Compound	Case	Theory	Remark	Result
additional O atom in a-Ni₅₀Ta₅₀	one periodic cell, energetically preferred site, d(Ta) = 2.13, 2.21, 2.22, 2.25, 2.25, 2.27 Å, ZPE-uncorrected	PBEsol on rescaled r2SCAN geometries	not checked against measurements; a learned potential made the glass	dissolution energy per atom from gaseous triplet O₂ at the most stable site -3.85 eV
additional Cl atom in a-Al₆₀Ti₄₀	in one cell, at the most stable site, with nearby atoms Ti 2.31, Ti 2.36, Ti 2.40, Ti 2.43, Al 2.57 Å away, without zero-point energy	r2SCAN	not checked against measurements; the glass itself settled at a site, which makes this unsure; a most stable site has a host atom moved to another place, and a lower one may have been missed; a learned potential made the glass	solution energy per atom at the energetically most favourable site, relative to Cl₂(g) -0.87 eV
additional C atom in a-Ta₄N₅	no ZPVE, mean of per-cell values	r2SCAN	not checked against measurements; a most stable site has a host atom moved to another place, and a lower one may have been missed; a cell of the glass isn't fully settled; a learned potential made the glass	solution energy per solute atom at the energetically preferred site, with respect to diamond -0.68 eV
additional C atom in a-Ta₅₀C₂₅N₂₅	in one cell, at the most stable site, with nearby atoms C 1.46, Ta 2.14, Ta 2.28, Ta 2.39, Ta 2.46, Ta 2.47, Ta 2.68 Å away, without zero-point energy	PBEsol on rescaled r2SCAN geometries	not checked against measurements; a learned potential made the glass	solution energy per solute atom at the energetically preferred site, with respect to diamond -0.44 eV